First-principles data

Bi2TiFeO6 in Amm2
functional: rVV10+U
magnetic moment: 0.4 μB per atom

Sr2SnFeO6 in Fm-3m
functional: DFT-PBEsol
magnetic moment: 0.3 μB per atom